Q: What does rev-vdW-DF2 give for WSSe (Pnnm) (remark: doubtful)?
A: The CBM effective mass is 0.49 m_e.

Q: What does r²SCAN give for CsRbV2N4 (F-43m)?
A: The CBM effective mass is 0.26 m_e.

Q: What does r²SCAN+SOC give for RbMgAgTe2 (I-4m2)?
A: The CBM effective mass is 0.19 m_e.

Q: What does TASK give for an isolated sheet of Pb₂KC₂O₆F (P6₃/mmc) (2-layer stack)?
A: The CBM effective mass is 1.08 m_e.

Task: estimate the DFT-LDA result for ordered Bi₂Te₁.₅Se₀.₅S (Cm) (remark: doubtful: the gap is so narrow that the bands may be inverted).
Answer: CBM effective mass 0.10 m_e

Q: What does r²SCAN+D3(BJ) give for In₂Te₅ (Cmc2₁)?
A: The CBM effective mass is 0.27 m_e.

Task: estimate the PBEsol+D3 result for ordered Bi₂S₂.₅Se₀.₅ (C2/m) (remark: doubtful).
Answer: CBM effective mass 0.19 m_e

Q: What does HSE give for TlCs₂H₃F₆ (C2/m) (remark: doubtful)?
A: The CBM effective mass is 1.94 m_e.

Q: What does r²SCAN+D3(BJ) give for SnAl₂I₂Br₄ (P1)?
A: The CBM effective mass is 1.02 m_e.

Q: What does mBEEF give for ZnCN₂ (R-3m)?
A: The CBM effective mass is 0.65 m_e.

Task: estimate the WC result for ordered Sr₀.₅Ca₀.₅Mg₂AsP (Cmmm).
Answer: CBM effective mass 0.28 m_e

Q: What does HSE06+D3(BJ) give for an isolated sheet of In₂S₃ (Pbam) (1L) (remark: doubtful)?
A: The CBM effective mass is 0.32 m_e.

Q: What does r²SCAN give for ordered Cu₂CdSi₀.₅Ge₀.₅Se₂Te₂ (P1)?
A: The CBM effective mass is 0.07 m_e.

Q: What does rVV10 give for a sheet of Hf2SSe3 (P21/m) (1 layer) (remark: doubtful)?
A: The CBM effective mass is 0.37 m_e.

Task: estimate the r²SCAN result for SrCaAl2O5 (Cm).
Answer: CBM effective mass 0.49 m_e

Q: What does PBEsol+D3(BJ) give for BiHgBaNa (F-43m) (remark: doubtful)?
A: The CBM effective mass is 0.44 m_e.

Q: What does GLLB-SC give for CdSiSb2 (I-42d)?
A: The CBM effective mass is 0.04 m_e.

Q: What does r²SCAN+D3(BJ) give for Al4Se3SCl4 (P3m1)?
A: The CBM effective mass is 0.36 m_e.

Q: What does HSE give for Hf₂Sr₂PbBaS₈ (Amm2) (remark: doubtful)?
A: The CBM effective mass is 0.27 m_e.

Q: What does DFT-LDA give for an isolated sheet of HfTeSe₄ (P2/m) (1L) (remark: doubtful)?
A: The CBM effective mass is 0.15 m_e.

Task: estimate the r²SCAN result for SnAu₂SrSeS₃ (P1).
Answer: CBM effective mass 0.45 m_e

Q: What does GGA-PBEsol give for CdAcPO (P4/nmm)?
A: The CBM effective mass is 0.28 m_e.

Q: What does mTASK give for ordered Mg₀.₅Cd₀.₅S₀.₅Te₀.₂₅Se₀.₂₅ (Pm)?
A: The CBM effective mass is 0.28 m_e.

Q: What does r²SCAN give for YAcCs₂Te₄ (Imm2) (remark: doubtful)?
A: The CBM effective mass is 0.51 m_e.

Q: What does r²SCAN+D3(BJ) give for Zr₂HfS₃Se₃ (Cm) (remark: doubtful)?
A: The CBM effective mass is 0.58 m_e.

Q: What does HSE06+D3 give for GaSe₂ (P-1)?
A: The CBM effective mass is 0.32 m_e.

Task: estimate the r²SCAN+SOC result for Cs4Rb4ZnHgBi4 (C2/m).
Answer: CBM effective mass 0.24 m_e

Task: estimate the r²SCAN+D3(BJ) result for Sn₂ZrS₅Se (Cm).
Answer: CBM effective mass 0.86 m_e

Task: estimate the r²SCAN result for Y₂Sr₂O₅ (C2/m) (remark: doubtful).
Answer: CBM effective mass 0.74 m_e

Task: estimate the HSEsol result for C3N2H4I (C2/m).
Answer: CBM effective mass 1.65 m_e

Task: estimate the GGA-PBEsol result for ordered Mg₀.₂₅Cd₀.₅Hg₀.₂₅Te (I-4).
Answer: CBM effective mass 0.06 m_e

Q: What does DFT-LDA give for ordered WSe₁.₅Te₀.₅ (P2/m)?
A: The CBM effective mass is 0.49 m_e.